First-principles data

At the DFT (r2SCAN) level, Y3ZrRh4 in P4/mmm (+1% biaxial strain in the (001) plane) shows a mean in-plane stress, positive in tension of 2.084 GPa.
At the DFT-PBEsol level, orthorhombic Ca2SnO4 in Pbam, #55 (biaxially strained by +3% in the (100) plane, cell otherwise fixed) shows a mean in-plane stress, positive in tension of 8.004 GPa.
At the DFT (r2SCAN) level, B2 NiMn in Pm-3m, #221 ((001) in-plane biaxial strain of +1%) shows a mean in-plane stress, positive in tension of 2.080 GPa.
At the DFT-PBEsol level, tetragonal Ti2Co3Al in P4/mmm, #123 ((001) in-plane biaxial strain of -2.25%) shows a mean in-plane stress, positive in tension of -3.054 GPa.